Calculated properties

a Pca2_1 HfO₂ (001) slab in vacuum (6 cation layers) (polar axis c, 1×2 cell, with 2 × (OH⁻ added on the positive face and H⁺ added on the negative face), doped with 2 La for Hf and 1 O vacancy per 52 Å² cell, dopants in the outermost cation layer at the polarization's negative face) was studied in one-shot HSE06 on r2SCAN+rVV10 orbitals and geometries (remark: the same calculation in r2SCAN+rVV10 missed its lab check; includes a lasting rearrangement of the host; the doped film is only metastable with the dopants in the middle), where its energy of segregation from the slab's innermost layers (negative when energetically favourable) equals -0.963 eV per La.